{"compound": "the aqueous oxidation of the Ge-H bond of GeH(GeH3)2-H (a cluster model of germanium) by HO2⁻", "system": "3 further explicit waters, etchant at 1 mol/L, one-step oxidation", "method": "LC-ωPBE-D3(BJ)/SMD//B3LYP-D4", "remark": "this method missed its lab check; the change with temperature is unreliable; B3LYP-D4 and ωB97M-V disagree, so the saddle may be misplaced; ωB97M-V's barriers for Ge and SiGe are far above those from measured etch rates", "log10 of the per-bond transition state theory rate in s⁻¹ at 80 °C in 1 M etchant": -11.8}
{"compound": "the aqueous cleavage of the Si-H bond of Si(GeH3)2(OH)-H (a cluster model of SiGe) by F⁻", "system": "3 further explicit waters, etchant at 1 mol/L, associative path", "method": "ωB97M-V/C-PCM//B3LYP-D4", "remark": "this method missed its lab check; the change with temperature is unreliable; rough, as its top isn't a saddle", "log10 of the per-bond transition state theory rate in s⁻¹ at 80 °C in 1 M etchant": -1.0}
{"compound": "aqueous cleavage of the B-O bond of B(OH)2-OSi(OH)3 (a cluster model of borosilicate glass) by acetic acid", "system": "3 extra explicit H2O, [etchant] = 1 M, associative pathway", "method": "LC-ωPBE-D3(BJ)/SMD//B3LYP-D4", "remark": "this method missed its lab check; the change with temperature is unreliable", "log10 of the per-bond transition state theory rate in s⁻¹ at 80 °C in 1 M etchant": 1.6}
{"compound": "the aqueous cleavage of the In-P bond of In(OH)2(H2O)-PH2 (a cluster model of InP) by HBr", "system": "3 further explicit waters, etchant at 1 mol/L, its parts already together, a path on which the metal first binds the new group", "method": "PBE0-D3(BJ)/SMD//B3LYP-D4", "remark": "this method missed its lab check; the change with temperature is unreliable; a lower path may exist; the metal has fewer neighbors than in many solids, so may react far more easily than its film; the metal may hold too few waters; ωB97M-V's barriers on metals are below measured ones", "log10 of the reaction rate per bond in 1/s from the Eyring equation at 80 °C with the preassociated etchant complex at 1 M": -6.3}
{"compound": "the aqueous cleavage of the Si-Si bond of Si(SiH3)(OH)2-SiH3 (a cluster model of silicon) by acid hydrolysis with H3O⁺", "system": "3 further explicit waters, etchant at 1 mol/L, direct path with no adduct", "method": "PBE0-D3(BJ)/SMD//B3LYP-D4", "remark": "this method missed its lab check; the change with temperature is unreliable; probably too high, as the hydronium must stay beside the bond", "log10 of the per-bond transition state theory rate in s⁻¹ at 80 °C in 1 M etchant": -8.9, "log10 of the per-bond transition state theory rate in s⁻¹ at 160 °C in 1 M etchant": -6.8}
{"compound": "the aqueous cleavage of the Si-C bond of Si(OSiH3)3-CH3 (a cluster model of a low-k organosilicate) by H3PO4", "system": "3 further explicit waters, etchant at 1 mol/L, direct path with no adduct", "method": "r²SCAN-D4/SMD//B3LYP-D4", "remark": "this method missed its lab check; the change with temperature is unreliable", "log10 of the per-bond transition state theory rate in s⁻¹ at 80 °C in 1 M etchant": -15.0, "log10 of the per-bond transition state theory rate in s⁻¹ at 160 °C in 1 M etchant": -11.9}
{"compound": "Si-C bond scission in Si(OH)3-CH3 (low-k SiCOH cluster model) by aqueous OH⁻ in the presence of N(CH3)4⁺", "system": "extra explicit H2O: 3, etchant: 1 mol/L, preassociated, mechanism: associative", "method": "r²SCAN-D4/SMD//B3LYP-D4", "remark": "this method missed its lab check; the change with temperature is unreliable; B3LYP-D4 and ωB97M-V disagree, so the saddle may be misplaced", "log10 of the reaction rate per bond in 1/s from the Eyring equation at 80 °C with the preassociated etchant complex at 1 M": -6.6}
{"compound": "aqueous cleavage of the Si-O bond of SiF3-OAs(OH)2 (a cluster model of arsenic-doped oxide) by water", "system": "model with 3 extra explicit waters, reacting associatively in pure water", "method": "ωB97M-V/C-PCM//B3LYP-D4", "remark": "this method missed its lab check; the change with temperature is unreliable", "log₁₀(k_TST/s⁻¹) per bond (pure H₂O, 80 °C)": 7.1, "log₁₀(k_TST/s⁻¹) per bond (pure H₂O, 160 °C)": 6.5}
{"compound": "the aqueous cleavage of the Al-O bond of Al(OH)2(H2O)-OSi(OH)3 (a cluster model of a silicate of Al) by water", "system": "3 further explicit waters, in pure water, hydrolysis", "method": "PBE0-D3(BJ)/SMD//B3LYP-D4", "remark": "this method missed its lab check; the change with temperature is unreliable; the metal has fewer neighbors than in many solids, so may react far more easily than its film; the metal may hold too few waters; ωB97M-V's barriers on metals are below measured ones; forms with a further bridge, which can be much lower, were left out", "log₁₀(k_TST/s⁻¹) per bond (pure H₂O, 80 °C)": 6.3, "log₁₀(k_TST/s⁻¹) per bond (pure H₂O, 160 °C)": 7.1}
{"compound": "Si(CH3)(NH2)2–NHSiH3 + H2O (aqueous Si–N cleavage assisted by H3PO4, SiCN cluster model)", "system": "3 extra explicit H2O, [etchant] = 1 M, associative pathway", "method": "PBE0-D3(BJ)/SMD//B3LYP-D4", "remark": "this method missed its lab check; the change with temperature is unreliable; probably overstates the barrier, as another protonated group would leave first; ωB97M-V's Si-N barriers are far below those from measured etch rates", "log10 of the per-bond transition state theory rate in s⁻¹ at 80 °C in 1 M etchant": 6.4, "log10 of the per-bond transition state theory rate in s⁻¹ at 160 °C in 1 M etchant": 7.5}
{"compound": "aqueous cleavage of the Ge-Si bond of GeH-Si at a corner of a ten-atom cage cut from silicon and capped with H, as on a (111) face, with Si elsewhere (a cluster model of SiGe) by OH⁻", "system": "1 M etchant, +3 explicit H2O, direct reaction, no adduct formed", "method": "ωB97M-V/C-PCM//B3LYP-D4", "remark": "this method missed its lab check; the change with temperature is unreliable; ωB97M-V's barriers for Ge and SiGe are far above those from measured etch rates", "log10 of the per-bond transition state theory rate in s⁻¹ at 80 °C in 1 M etchant": -6.9}
{"compound": "aqueous oxidation of the Si-Si bond of SiH(SiH3)2-SiH3 (a cluster model of silicon) by H2O2 with H3O⁺", "system": "1 mol dm⁻³ preassociated etchant, 3 further water molecules treated explicitly, oxidation in one elementary step", "method": "r²SCAN-D4/SMD//B3LYP-D4", "remark": "this method missed its lab check; the change with temperature is unreliable", "log10 of the reaction rate per bond in 1/s from the Eyring equation at 80 °C with the preassociated etchant complex at 1 M": -2.0}
{"compound": "aqueous cleavage of the Si-O bond of SiF2-O in the ring SiF2O(SiH2O)4 (a cluster model of SiO2) by F⁻", "system": "3 extra explicit H2O, [etchant] = 1 M, associative pathway", "method": "PBE0-D3(BJ)/SMD//B3LYP-D4", "remark": "this method missed its lab check; the change with temperature is unreliable", "log10 of the per-bond transition state theory rate in s⁻¹ at 80 °C in 1 M etchant": 5.1}
{"compound": "the aqueous cleavage of the Si-O bond of SiH(OSiH3)2-OSiH3 (a cluster model of hydrogen silsesquioxane) by OH⁻", "system": "3 further explicit waters, etchant at 1 mol/L, associative path", "method": "LC-ωPBE-D3(BJ)/SMD//B3LYP-D4", "remark": "this method missed its lab check; the change with temperature is unreliable", "log10 of the per-bond transition state theory rate in s⁻¹ at 80 °C in 1 M etchant": 4.4}
{"compound": "Ga–O bond scission in Ga(OH)2(H2O)–OZn(OH)(H2O)2 (cluster model of In-, Ga-, Zn- or Sn-based oxides like IGZO or ITO) by HCl in water", "system": "pathway with the new ligand coordinating to the metal first, 3 additional explicit waters, preformed etchant complex at 1 mol/L", "method": "LC-ωPBE-D3(BJ)/SMD//B3LYP-D4", "remark": "this method missed its lab check; the change with temperature is unreliable; the metal has fewer neighbors than in many solids, so may react far more easily than its film; the metal may hold too few waters; ωB97M-V's barriers on metals are below measured ones; forms with a further bridge, which can be much lower, were left out", "log10 of the reaction rate per bond in 1/s from the Eyring equation at 80 °C with the preassociated etchant complex at 1 M": 7.1}
{"compound": "the aqueous oxidation of the Si-Sn bond of Si(OH)3-SnH3 (a cluster model of SiGeSn) by HO2⁻", "system": "3 further explicit waters, etchant at 1 mol/L, multistep oxidation", "method": "r²SCAN-D4/SMD//B3LYP-D4", "remark": "this method missed its lab check; the change with temperature is unreliable", "log10 of the per-bond transition state theory rate in s⁻¹ at 80 °C in 1 M etchant": 7.0}